Within LDA, K2Tl2Se3S (space group Fmm2) is found to have a cell volume per atom of 26.4 Å³/atom.
Within HSE06, PdNi2Al (space group P4/mmm) (-1.5% uniaxial strain along [001], other dimensions held) (remark: without LO-TO splitting) is found to have an ω<sub>max</sub>(Γ) of 297 1/cm.
Ir<sub>2</sub>AuZn<sub>4</sub> (space group Cmmm, orthorhombic) was studied in PBEsol, where its B<sub>0</sub> equals 171 GPa.
Within PBEsol, Pt2CdB (space group P-3m1) (remark: doubtful: the cell is unstable against strain in DFT) is found to have an elastic tensor component C<sub>11</sub> of 147.1 GPa, an elastic tensor component C<sub>12</sub> of 170.2 GPa, an elastic tensor component C<sub>13</sub> of 151.3 GPa, an elastic tensor component C<sub>33</sub> of 270.8 GPa and an elastic tensor component C<sub>44</sub> of 39.49 GPa.